crystal; symmetry; case; observed; method; remark; heat of formation [eV atom⁻¹]
rhombohedral AuSbO2; R-3m, No. 166; -; -; MACE-MPA-0 (machine-learned potential); -; -0.74
monoclinic Ga3PAsSb; Cm, No. 8; -; -; PBE; -; -0.27
orthorhombic TiWO5; Pmm2, No. 25; -; -; PBE; -; -2.43
monoclinic Al6P4SbAs; Pm, No. 6; -; -; PET-MAD-S 1.6+D3(BJ) (machine-learned potential); -; -0.57
klockmannite CuSe; P63/mmc; -; formation enthalpy = -39.5 kJ/mol, or -0.205 eV/atom (298 K); vdW-DF-cx; -; 0.03
NbMoSe2Te2; -; atomically thin sheet; -; PBEsol; -; -0.49
Na2TaNbO6; R-3; -; -; vdW-DF-cx; doubtful: it includes the strain energy of another functional's geometry; -2.66
monoclinic Cr5MnO12; C2, No. 5; -; -; PBE+U; -; -1.86